Calculated properties

ferroelectric LiNbO₃, Liᵢ | DD-RSH-CAM (remark: further charges may be stable) | zero-phonon transition energy for hole capture by the q = 0 defect: 5.04 eV | relaxation energy E_rel (hole capture, initial charge 0): 0.94 eV | vertical emission energy for radiative hole capture by the 0 state: 4.10 eV | photoluminescence linewidth at 300 K for recombination of a valence-band hole with the defect in charge state 0: 0.72 eV
Ge4 Li4 Nd3(001) surface (Immm, No. 71), 2 Li termination above Ge and, on the other side, Nd termination above NdGe₂ | r2SCAN | mean surface energy γ: 1.20 J/m^2 | half the trace of the mean surface stress tensor (tensile positive): 0.4 N/m
Co₀.₅Zn₀.₅Pt (P4/mmm, No. 123), randomly mixed alloy | r2SCAN | enthalpy of mixing: 29.6 meV atom⁻¹ | interaction parameter Ω: 0.237 eV per shared site | spin magnetisation per atom: 0.61 μB/atom | crystal density: 15.41 g/cm3 | volume in excess of the Vegard's law prediction: 0.7 %
Sr6Ga5N (R-3c), (10-14) surface, ending in Sr over Sr and 2 Ga | r2SCAN | work function φ: 2.71 eV
Ga2 La2 Ni1 Pd3(10-11) surface (P3m1, No. 156), a half layer of Ga termination above La | r2SCAN | mean surface energy γ: 1.27 J/m^2 | half the trace of the mean surface stress tensor (tensile positive): 1.0 N/m
Cs2ZnCl4 (Pnma), (001) surface, ending in Cs over 2 Cl, from the bulk band edges | HSE06 | ionisation energy: 7.13 eV
baddeleyite-type HfO₂, Mg_Hf-Lu_Hf pair | PBE0 (remark: the host may rearrange around Lu_Hf–Mg_Hf(-1)) | binding energy of the complex for Lu_Hf′ + Mg_Hf× -> (Lu_Hf-Mg_Hf)′ (> 0 is attractive): 0.30 eV
Hg1 P2 (P4₃2₁2, No. 96), C_P, 8b lattice site, (x, y, z) = (0.02, 0.02, 0.63), growth limit where this defect forms most easily | r2SCAN with HSE06 band edges (remark: further charges may be stable) | formation energy ΔE_f with the Fermi level at the center of the bandgap: 2.24 eV